DFT results

When the (110) Br4 Li2 Mg1 surface (space group Cmmm) (terminated by a half-occupied layer of Li, with 2 Br beneath) is calculated with r2SCAN meta-GGA, the surface energy σ is 0.18 J m-2.
We ran r2SCAN+rVV10 on the (100) C5H3ClCuNS surface (space group P21/c) (Cl-terminated, with H beneath) and found that its surface energy σ is 0.13 J m-2.
We ran r2SCAN meta-GGA on the (100) Au1 Fe2 Pd3 surface (space group P4/mmm) (terminated by a half-occupied layer of Pd, with Fe2Au beneath) and found that its surface energy σ is 1.67 J m-2.
We ran r2SCAN+rVV10 on the (11-24) K1 Sb1 Zn1 surface (space group P63/mmc) (K1 Sb1 Zn1-terminated, with K1 Sb1 Zn1 beneath) and found that its surface energy σ is 0.52 J m-2.
We ran r2SCAN meta-GGA on the (103) B2 Co2 Nd1 surface (space group I4/mmm) (Co-terminated, with NdB2 beneath) and found that its surface energy σ is 2.08 J m-2.
When the (010) surface of Pb6Se5 (space group C2/m) (ending in half a plane of Pb2Se over 2 Pb) is calculated with r2SCAN+rVV10, the surface energy σ is 0.37 J m-2.
We ran r2SCAN meta-GGA on the (0001) Li3 Mn1 N3 Sr1 surface (space group R-3) (terminated by 3 Li, with 3 N beneath) and found that its surface energy σ is 0.59 J m-2.
When the (110) surface of C15 CaNi2 (space group Fd-3m) (ending in half a plane of Ni over CaNi) is calculated with r2SCAN meta-GGA, the surface energy σ is 1.36 J m-2.
When the (10-12) surface of CaLa2Se3 (space group P-3m1) (ending in CaLa2Se3 over CaLa2Se3) is calculated with r2SCAN+rVV10, the surface energy σ is 0.68 J m-2.
When the (11-24) In1 Yb1 Zn1 surface (space group P63/mmc) (In1 Yb1 Zn1-terminated, with In1 Yb1 Zn1 beneath) is calculated with r2SCAN meta-GGA, the surface energy σ is 0.93 J m-2.
When the (011) C13H14Cl2N2Pb surface (space group P21/m) (Cl-terminated, with PbH, H, C, CH, H, NCl, C2N and CH beneath) is calculated with r2SCAN+rVV10, the surface energy σ is 0.23 J m-2.
We ran r2SCAN meta-GGA on the (111) Nb4 Ti1 surface (space group Fmmm) (terminated by a half-occupied layer of Ti, with Nb beneath) and found that its surface energy σ is 2.40 J m-2.
When the (100) åkermanite-type Sr2CoSi2O7 surface (O-terminated, with Sr beneath) is calculated with r2SCAN+U, the surface energy σ is 1.31 J m-2.
When the (010) surface of Ca5Ga6O14 (space group Cmc21) (ending in 2 O (out of CaO2) over O, half a plane of Ga, Ca (out of CaO2) and 2 O) is calculated with r2SCAN meta-GGA, the surface energy σ is 1.20 J m-2.
When the (100) orthorhombic calcium hydride surface (H-terminated, with H and Ca beneath) is calculated with r2SCAN meta-GGA, the surface energy σ is 0.62 J m-2.
When the (311) Al1 Ba2 O6 Sb1 surface (space group Fm-3m) (terminated by a half-occupied layer of Sb, with BaO3 beneath) is calculated with r2SCAN meta-GGA, the surface energy σ is 1.09 J m-2.
When the (20-1) surface of Bi5Cu4S10 (space group C2/m) (ending in S over Bi) is calculated with r2SCAN meta-GGA, the surface energy σ is 0.23 J m-2.
We ran r2SCAN meta-GGA on the (110) surface of MnAl6 (space group Cmcm) (ending in Al over 2 Al) and found that its surface energy σ is 1.29 J m-2.
When the (100) surface of Cu2NiF5 (space group Cmcm) (ending in Cu2NiF5 over Cu2NiF5) is calculated with r2SCAN meta-GGA, the surface energy σ is 0.41 J m-2.
When the (001) surface of Mg3SeS2 (space group Immm) (ending in half a plane of MgSe over S) is calculated with r2SCAN meta-GGA, the surface energy σ is 0.62 J m-2.
When the (100) surface of CoP2O6 (space group C2/c) (ending in O (out of PO) over half a plane of Co, O, P (out of PO) and O) is calculated with r2SCAN+U, the surface energy σ is 0.80 J m-2.
We ran r2SCAN meta-GGA on the (010) In1 La2 Ni2 surface (space group Pbam) (La-terminated, with Ni beneath) and found that its surface energy σ is 1.15 J m-2.
When the (100) surface of Hf3Ge (space group P42/n) (ending in Hf over Ge and Hf) is calculated with r2SCAN meta-GGA, the surface energy σ is 2.00 J m-2.
We ran r2SCAN meta-GGA on the (10-12) Ca1 P2 Zn2 surface (space group P-3m1) (P-terminated, with Zn beneath) and found that its surface energy σ is 0.76 J m-2.
When the (21-30) surface of wurtzite InSb (space group P63mc) (ending in InSb over InSb) is calculated with r2SCAN+rVV10, the surface energy σ is 0.50 J m-2.
When the (110) Be5 Pd1 surface (space group F-43m) (terminated by a half-occupied layer of Be, with PdBe3 beneath) is calculated with r2SCAN meta-GGA, the surface energy σ is 2.47 J m-2.
We ran r2SCAN+rVV10 on the (011) Th(C2O4)2·2H2O surface (space group C2/c) (terminated by 4 O, with O beneath) and found that its surface energy σ is 0.52 J m-2.
When the (110) Sn1 Sr1 surface (space group Cmcm) (Sr-terminated, with Sn beneath) is calculated with r2SCAN meta-GGA, the surface energy σ is 0.78 J m-2.
We ran r2SCAN meta-GGA on the (01-12) surface of Nb2O3F3 (space group R-3m) (ending in half a plane of OF over Nb) and found that its surface energy σ is 0.88 J m-2.
When the (100) B2 AgZn surface (terminated by a half-occupied layer of Zn, with Ag beneath) is calculated with r2SCAN meta-GGA, the surface energy σ is 1.22 J m-2.
When the (100) Co1 Fe1 Ga1 Ta1 surface (space group F-43m) (terminated by a half-occupied layer of FeCo, with TaGa beneath) is calculated with r2SCAN meta-GGA, the surface energy σ is 2.84 J m-2.
When the (011) monoclinic lanthanum orthophosphate surface (O-terminated, with O and La beneath) is calculated with r2SCAN meta-GGA, the surface energy σ is 0.62 J m-2.